At the PBEsol level, ScHfN₂ (space group P4/mmm) shows a square-wire resistivity ρ (w = 8 nm, T = 300 K, SOC included) of 17.7 μΩ·cm. According to PBEsol, ScRh₂In (space group Fm-3m) has a square-wire resistivity ρ (w = 8 nm, T = 300 K, SOC included) of 59.5 μΩ·cm. At the PBEsol level, Rh₃Sn₂Bi (space group P-62m) shows a square-wire resistivity ρ (w = 8 nm, T = 300 K, SOC included) of 11.6 μΩ·cm. At the PBEsol level, Hf₂ZrB₂C₂ (space group R3m) shows a square-wire resistivity ρ (w = 8 nm, T = 300 K, SOC included) of 37.5 μΩ·cm. At the PBEsol level, Ta2Nb2Re3 (space group I4/mmm) shows a square-wire resistivity ρ (w = 8 nm, T = 300 K, SOC included) of 24.4 μΩ·cm. At the PBEsol level, CsHf3Bi4Sb (space group P6/mmm) shows a square-wire resistivity ρ (w = 8 nm, T = 300 K, SOC included) of 42.0 μΩ·cm. According to PBEsol, antifluorite Ir₂P has a square-wire resistivity ρ (w = 8 nm, T = 300 K, SOC included) of 16.9 μΩ·cm.